hafnium silicate (HfSiO₄) (I4₁/amd), complex of a F atom occupying an O lattice site and a P atom occupying a Si lattice site, charge -1, spin 1/2, about C1 symmetry, nucleus: P with 3 O at 1.66 to 1.78 Å and 1 Si at 2.45 Å, part of the defect and with the most spin by HSE06 hybrid DFT (remark: this charge is never the stable one; the isotropic part lacks core polarization) => eigenvalue of A(³¹P) closest to zero 1549 MHz, middle principal phosphorus-31 HFC value by magnitude 1578 MHz, largest-magnitude eigenvalue of A(³¹P) 2130 MHz